## YNi₂Ge₂ (I4/mmm)
the RPA on the bulk modulus (on r2SCAN's orbitals) results
B0 (RPA): 134.8 GPa

## Rb₂KZn₂F₇ (I4/mmm)
the RPA on the bulk modulus (on r2SCAN's orbitals) results
B0 (RPA): 58.9 GPa

## Li₄CaSb₂ (R3̄m)
the RPA on the bulk modulus (on r2SCAN's orbitals) results
B0 (RPA): 36.2 GPa

## Mg₃MoN₄ (Pmn2₁)
the RPA on the bulk modulus (on r2SCAN's orbitals) results
B0 (RPA): 122 GPa

## Li2IrSn (F-43m)
the RPA on the bulk modulus (on r2SCAN's orbitals) results
B0 (RPA): 101.2 GPa

## La₃Ni₄Si₄ (Immm)
the RPA on the bulk modulus (on r2SCAN's orbitals) results
B0 (RPA): 108 GPa

## Ti₃MoB₄ (Pm)
the RPA on the bulk modulus (on r2SCAN's orbitals) results
B0 (RPA): 240 GPa

## B₈O (Cm)
the RPA on the bulk modulus (on r2SCAN's orbitals) results
B0 (RPA): 213.9 GPa

## LuPdZn (P6̄2m)
the RPA on the bulk modulus (on r2SCAN's orbitals) results
B0 (RPA): 99 GPa

## double perovskite Ba₂ZnMoO₆
the RPA on the bulk modulus (on r2SCAN's orbitals) results
B0 (RPA): 143 GPa

## LiLa(CN₂)₂ (P2₁/m)
the RPA on the bulk modulus (on r2SCAN's orbitals) results
B0 (RPA): 85.1 GPa

## barium zincate (P3₁21)
the RPA on the bulk modulus (on r2SCAN's orbitals) results
B0 (RPA): 97.5 GPa

## Si3Te2Se (P-3m1)
the RPA on the bulk modulus (on r2SCAN's orbitals) results
B0 (RPA): 57.1 GPa

## Sc₂MgH₂ (I4/mmm)
the RPA on the bulk modulus (on r2SCAN's orbitals) results
B0 (RPA): 65.2 GPa

## chalcopyrite zinc tin phosphide (I4̄2d)
the RPA on the bulk modulus (on r2SCAN's orbitals) results
B0 (RPA): 73.3 GPa
measured: bulk modulus = 69.4 GPa (chalcopyrite, 298 K)

## Hf₄C₂O (C2/m)
the RPA on the bulk modulus (on r2SCAN's orbitals) results
B0 (RPA): 198 GPa

## CuAlSnS4 (Imma)
the RPA on the bulk modulus (on r2SCAN's orbitals) results
B0 (RPA): 93.3 GPa

## In3Se (R-3m)
the RPA on the bulk modulus (on r2SCAN's orbitals) results
B0 (RPA): 39.3 GPa

## ilmenite-type MgSnO3 (R-3)
the RPA on the bulk modulus (on r2SCAN's orbitals) results
B0 (RPA): 167 GPa

## PaCF (R3̄m)
the RPA on the bulk modulus (on r2SCAN's orbitals) results
B0 (RPA): 161 GPa

## La₂NiSn₆ (Amm2)
the RPA on the bulk modulus (on r2SCAN's orbitals) results
B0 (RPA): 72.7 GPa

## TaCu₃ (P4/mmm)
the RPA on the bulk modulus (on r2SCAN's orbitals) results
B0 (RPA): 160 GPa

## Sc2InAl (Fm-3m)
the RPA on the bulk modulus (on r2SCAN's orbitals) results
B0 (RPA): 76.8 GPa

## chalcopyrite copper aluminum disulfide (I4̄2d)
the RPA on the bulk modulus (on r2SCAN's orbitals) results
B0 (RPA): 81.6 GPa
measured: bulk modulus = 99 GPa (chalcopyrite)